Ge(110), with one H on each top Ge atom, etch step (*Ge)GeF3 → *GeF + GeF2(g) (GeF2 leaving; once the site has reacted with 2 HF), 1.36 nm² cell | HSE06-D3(BJ)//r2SCAN+rVV10 (remark: its k-points omit Γ, so the gap may be too wide) | computed electronic band gap of the thin slab prior to the step, with surface states included: 2.14 eV | E_HOMO − E_vac of the slab before reaction: -5.64 eV | E_LUMO (slab, before reaction, vs. vacuum): -3.50 eV | computed thin-slab energy gap at the reaction saddle point, taking surface states into account: 1.52 eV
m-HfO2, calcium–tungsten complex (CaHf–WHf), charge -2, spin 1, about C1 symmetry, nucleus: W with 7 O at 1.97 to 2.21 Å, part of the defect and with the most spin | DD-PBE0 on HSE06 geometries (remark: transition-metal guests' couplings missed their lab check; much of the isotropic part may be the PAW potential's error; the PAW potential made test molecules' isotropic parts too large; the orbital term is left out, and may be large; the isotropic part lacks core polarization) | isotropic hyperfine parameter a for ¹⁸³W: -196 MHz
the aqueous cleavage of the Si-N bond of SiF3-NHSiH3 (a cluster model of silicon nitride) by water, 2 further explicit waters, in pure water, associative path | PBE0-D3(BJ)/SMD//B3LYP-D4 (remark: this method missed its lab check) | Gibbs free energy of the third intermediate (adduct) relative to the separated reactants at 25 °C: 14.3 kJ mol⁻¹ | ΔG(isolated reactants → H-transfer TS4) at 25 °C: 16.4 kJ mol⁻¹ | Gibbs free energy change from the separated reactants to the fourth intermediate (an adduct) at 25 °C: -18.4 kJ mol⁻¹ | relative free energy of the product complex (PC) at 25 °C, with the sum of the isolated reactants set to zero: -43.5 kJ mol⁻¹
NbSi2 (P6222, No. 180), neutral niobium vacancy (VNb), Nb chemical potential set to that of the pure element | PBEsol on rescaled r2SCAN geometries (remark: not checked against measurements) | formation energy E_f: 3.9 eV
α-Al2O3 (R-3c, No. 167), chlorine–fluorine complex (ClO–FO), charge -1, spin 1/2, about C1 symmetry, nucleus: Al with 1 F at 1.80 Å, 2 O at 1.87 to 1.94 Å and 1 Cl at 2.43 Å, part of the defect and with the most spin | PBEsol on HSE06 geometries (remark: this charge is never the stable one; the isotropic part lacks core polarization) | isotropic hyperfine parameter a for ²⁷Al: 15.0 MHz | ²⁷Al dipolar hyperfine coupling b (A_∥ = a_iso + 2b): 43.5 MHz
low-density amorphous InGaZnO4 (5.24 g/cm³), O atom (bonded to 2 In and 1 Zn; 4.00 Å from the defect) at interstitial H (charge +1; as a hydroxyl; nearest metals Ga at 2.4 Å, Ga at 2.6 Å, In at 2.8 Å, In at 3.1 Å and Zn at 3.3 Å) | HSE06 on r2SCAN geometries (remark: such values missed their lab check; a learned potential made the glass; includes a lasting rearrangement of the glass) | ¹⁷O quadrupolar coupling constant C_Q: 5.63 MHz
gas-phase dissociative electron attachment e⁻ + SnMe3(NCO) → SnMe3⁻ + NCO | CCSD(T)//ωB97X-D3(BJ) (remark: not checked against measurements) | 0 K thermochemical threshold energy: 2.65 eV
Ni2Si (Pnma, No. 62), substitutional gallium on the nickel site (GaNi), most stable of the symmetry-inequivalent sites, chemical-potential limits from the pure elements or the onset of spontaneous vacancies, other compounds neglected | DFT-r2SCAN (remark: not checked against measurements) | solution energy of Ga under Ni-rich conditions, relative to bulk Ga: 1.61 eV | solution energy of Ga under Si-rich conditions, relative to bulk Ga: 0.82 eV
anatase TiO2(001) hydroxylated to 4.7 terminal OH groups/nm², surface O atom (bonded to Ti; accepting an H bond from N, accepting an H bond from O; 0.2 Å below the adsorbate-free surface's top heavy atom) beside the adsorbed product of the step (O)2Ti(NMe2)2* + H2O → (O)2Ti(NMe2)(OH)* + HNMe2 (earlier: Ti(NMe2)4 binds at O-H and loses NMe2 as HNMe2, then the grafted group loses NMe2 as HNMe2 to another O-H), adsorbate coverage of 0.78 per nm² | r2SCAN+rVV10 (remark: the real surface's full reconstruction is left out; one NMe2 had taken a further hydrogen beforehand, which the equation doesn't show; the product may have lower forms) | d(O–Ti): 1.70 Å | H···acceptor distance of the hydrogen bond accepted from O: 1.48 Å | H···acceptor distance of the hydrogen bond accepted from N: 1.73 Å
amorphous InGaZnO_x (In/Ga/Zn molar ratio 2/3/1), O atom (bonded to 1 In, 1 Ga and 2 Zn at 1.85 to 2.19 Å), quenched, defect-free, sample ID 3 | HSE06 on r2SCAN geometries (remark: such values missed their lab check; a learned potential made the glass) | ¹⁷O quadrupolar coupling constant C_Q: -2.99 MHz
otherwise H-terminated Si(001)-2×1, band of the symmetric Ge-H stretch of GeH2 bonded to two Ge (one mode per cell) at the reacting site after the step Ge2H6(g) → Ge2H5* + H* (at the two atoms of one dimer (bare Ge and bare Ge)), 2.4 nm² per periodic cell | DFT-PBEsol (remark: not checked against measurements; the product may have lower forms) | IR band intensity per simulation cell (electric field along the surface normal): 15 km/mol
NiSi2 (Fm-3m, No. 225), gold diffusion via vacancies, substituting for Si, as a complex with a vacant Si site | DFT-r2SCAN (remark: not checked against measurements) | solute–vacancy binding enthalpy at 0 K (positive when the pair is bound): -0.19 eV
cyclo[C(CHCH3)CHCHCHCH]* on NiSi(010), mixed Ni/Si termination, indexed with b < a < c | detailed balance with unit sticking on optB88-vdW//rev-vdW-DF2 (remark: the same calculation in rev-vdW-DF2 missed its lab check on binding energies) | log10 of the desorption rate constant in s⁻¹ at 200 °C: -11.8 | log10 of the desorption rate constant in s⁻¹ at 300 °C: -6.3 | log10 of the desorption rate constant in s⁻¹ at 400 °C: -2.5
zinc cluster of 4 atoms on Ru(0001) precovered with a complete H layer in fcc threefold hollows, no reaction with the surface | RPBE (remark: the same calculation in r2SCAN+rVV10 missed its lab check; a larger cell may hold a lower, longer shape) | total energy difference, heaped or upright configuration minus flat-lying configuration: 0.03 eV
hydroxylated α-cristobalite SiO2(101) (single silanols, 4.9 OH/nm²), surface O atom (bonded to H and Si, and to Ga of the adsorbate; donating an H bond to O; 0.1 Å below the adsorbate-free surface's top heavy atom) beside intact adsorbed GaI3, adsorbate coverage of 0.61 per nm² | PBEsol ΔSCF on r2SCAN+rVV10 geometries (remark: its lab check passed, but had no case like this) | O 1s core-level binding energy (CLBE, from the surface's pre-adsorption vacuum level, aligned to one measured peak): 539.17 eV | O 1s binding energy shift relative to the substrate peak: 1.23 eV
rearranged form of bare β-Si3N4(0001), one impact of a neutral 25 eV Ar atom, incident along the normal, on a line that passes 1.78 Å from N 0.8 Å below the top and 0.46 Å from Si 1.9 Å below the top, slab at 0 K | r2SCAN molecular dynamics (remark: not checked against measurements; one trajectory, not a mean) | kinetic energy of the reflected argon atom: 4.25 eV | E_f/E_i of the scattered Ar: 17.0 % | final polar angle of the scattered Ar atom relative to the surface normal: 6 degrees | Ar scattering angle on reflection (0 = undeflected): 174 degrees
addition OsO4(g) + HBr(g) → OsO3(OH)Br(g) | transition-state theory with Eckart tunneling on PW6B95-D3(BJ)//ωB97X-D3(BJ) (remark: not checked against measurements; may be far slower at low pressure) | log10(k_∞/cm³ molecule⁻¹ s⁻¹) at 100 °C: -23.9 | log10(k_∞/cm³ molecule⁻¹ s⁻¹) at 200 °C: -21.5 | log10(k_∞/cm³ molecule⁻¹ s⁻¹) at 300 °C: -19.9 | log10(k_∞/cm³ molecule⁻¹ s⁻¹) at 400 °C: -18.7
amorphous InGaZnO_x (In/Ga/Zn molar ratio 2/1/2), O atom (of a hydroxyl; neighbours Ga at 2.00 Å (which has 5 O), In at 2.13 Å (5 O), In at 2.47 Å (5 O); H at 1.000 Å; 1.0 Å from the defect) at interstitial H (charge +1; as a hydroxyl; nearest metals Zn at 2.5 Å, Ga at 2.5 Å, Zn at 2.5 Å, In at 2.7 Å and In at 2.7 Å) | DFT-r2SCAN (remark: such values missed their lab check; a learned potential made the glass; includes a lasting rearrangement of the glass; the sign means little, as η is near 1) | ¹⁷O quadrupolar coupling constant C_Q: -4.86 MHz | quadrupole asymmetry parameter η: 0.94
orthorhombic (Pca2_1) Hf0.5Zr0.5O2(001) ferroelectric capacitor with O-terminated IrO2(100) electrodes at zero bias, 10 cation planes thick, ordered alloy, rutile IrO2 strained to fit the film, abrupt single-domain model, polarization counted from cubic fluorite, planes counted from the interface that the polarization points away from | r2SCAN+rVV10 (remark: not checked against measurements; the film became distorted at an interface) | out-of-plane polar displacement of cations relative to anions in cation layer 8: 0.20 Å | out-of-plane polar displacement of cations relative to anions in cation layer 9: 0.19 Å
AlH(CH3)I + HI → AlHI2 + CH4 (gas-phase protonolysis) | CCSD(T)//ωB97X-D3(BJ) (remark: the same calculation in ωB97M-V missed its lab check on activation energies; its basis overbinds saddles with such heavy atoms, so the barrier is probably too low) | 298 K activation enthalpy for the singlet channel measured from the separated-reactant asymptote: 17.2 kJ mol⁻¹
rutile SnO2, gallium–gallium complex (GaSn–GaSn), charge -1, spin 1/2, about Cs symmetry, nucleus: Sn with 6 O at 2.05 to 2.09 Å, 3.76 Å from the atom with the most spin | r2SCAN on HSE06 geometries (remark: the isotropic part lacks core polarization) | isotropic ¹¹⁹Sn hyperfine coupling constant A_iso: 19.3 MHz | anisotropic part (A∥ − a)/2 of the ¹¹⁹Sn hyperfine interaction: -0.39 MHz
O occupying an interstitial site under the (131) surface of TiSi2 in the C54 structure with mixed Si/Ti termination, axes a < b < c, the most weakly bound atom of an adsorbed layer of 5.4 O atoms/nm² (4 per cell), with the others left on the surface, most stable site up to 2.15 Å deep | BEEF-vdW on rescaled rev-vdW-DF2 geometries (remark: the same calculation in rev-vdW-DF2 missed its lab check on pure metals; metastable, as a structure with another adatom moved lies lower) | energy with respect to surface-adsorbed O: 1.84 eV
zircon-type HfSiO4, boron–fluorine complex (BSi–FO), lowest-energy configuration for each charge state | DD-r2SCAN (remark: the supercell may bias an open shell's anisotropy; not checked against measurements) | lowest eigenvalue of the elastic dipole tensor in charge state +1, with the Fermi level at the VBM (positive for lattice expansion): -7.5 eV | P_2 (principal elastic dipole components ordered P_1 ≤ P_2 ≤ P_3, positive = expansive), q = +1, E_F = E_VBM: -6.3 eV | P_1 in the +1 charge state for E_F = E_v (elastic dipole principal values ordered P_1 ≥ P_2 ≥ P_3, positive for dilatation of the crystal): 4.1 eV
RhSi (Pnma, No. 62), neutral rhodium vacancy (VRh), chemical potentials bounded by the elemental phases or spontaneous vacancy formation, competing compounds not considered | DFT-r2SCAN (remark: not checked against measurements) | energy of formation at Rh-rich chemical potentials: 2.96 eV | energy of formation at Si-rich chemical potentials: 1.27 eV
amorphous In-Ga-Zn oxide (In:Ga:Zn = 1:2:1), O atom (bonded to 1 Ga and 2 Zn; 2.96 Å from the defect) at interstitial H (charge +1; as a hydroxyl; nearest metals Ga at 2.4 Å, Ga at 2.5 Å, In at 2.6 Å, Ga at 2.7 Å and In at 3.0 Å) | DFT-r2SCAN (remark: such values missed their lab check; a learned potential made the glass) | ¹⁷O quadrupolar coupling constant C_Q: 4.52 MHz | quadrupole asymmetry parameter η: 0.81
isolated Au adatom at the A-type step (square microfacet) of Pt(111) | transition-state theory on RPBE with PBEsol's prefactor (remark: the same calculation in r2SCAN+rVV10 missed its lab check on barriers) | ledge-diffusion hop rate per path along the step bottom at 25 °C: 130000 s⁻¹ | ledge-diffusion hop rate per path along the step bottom at 100 °C: 3.8e+06 s⁻¹ | ledge-diffusion hop rate per path along the step bottom at 250 °C: 1.8e+08 s⁻¹ | ledge-diffusion hop rate per path along the step bottom at 400 °C: 1.6e+09 s⁻¹
the reaction SiHCl3* → SiCl3* + H* on Si-terminated PtSi(011) (axes b < a < c) precovered with 3.8 CH3 per nm², 1.58 nm² cell | RPBE//rev-vdW-DF2 | transition-state energy referenced to the vapor-phase reactant: 0.50 eV | E_TS(covered) − E_TS(clean), both relative to the gas phase: -0.07 eV
cubic BN (F-43m) with Cd on 1.56% of the B sites (1.3×10²¹ cm⁻³), periodic array of neutral dopants, at the undoped r2SCAN lattice, no spin-orbit coupling | HSE06 on r2SCAN geometries (remark: not checked against measurements) | computed undoped band-gap energy E_g0: 5.786 eV
a-ZrSiO4, reaction Si-O + NH3 → Si-NH2 + H-O of one molecule with one Si-O bond, one scissile bond of 1.68 Å chosen for a low-energy product, 4 O around the attacked Si, 1 Si and 2 Zr around the leaving O at 101° and 129° to the scissile bond | r2SCAN+rVV10 (remark: barely checked against measurements; a learned potential made the glass; other bonds change too; probably about 0.2 eV too low, to judge by coupled cluster on molecules; the search is unsure in glasses with a metal; includes the molecule's move from another atom, where it may react more easily) | transition-state energy above the molecule's lowest state beside the bond: 2.62 eV
surface reaction CH3CH2I(ads) → CH3CHI(ads) + H(ads) on Cp-covered Ir(111) (1.9 Cp nm⁻²), slab cell with a surface area of 1.61 nm² | r2SCAN+rVV10//rev-vdW-DF2 (remark: not checked against measurements; the layer has a lower arrangement that the search missed) | reaction energy with each species adsorbed separately: -0.37 eV
bilayer of PtSSe (S-Pt-Se from the bottom) on PtSSe (Se-Pt-S from the bottom) with its upper layer shifted 7/12 of the cell's long diagonal from AcB BaC stacking, sites lettered from the bottom, anions in capitals, AcB CbA is at 1/3 | r2SCAN+rVV10 (remark: not checked against measurements) | relative energy with respect to AcB CbA stacking: -14.21 meV per unit cell | interlayer distance between facing atomic planes: 2.795 Å
polar orthorhombic (Pca21) ZrO2 with Ga on 3.12% of the cation sites and V on 3.12% of the cation sites, σ = 0, single SQS configuration, Zr30GaVO64 | DFT-r2SCAN (remark: not checked against measurements) | a: 5.310 Å | lattice parameter b: 5.059 Å | lattice constant c: 5.087 Å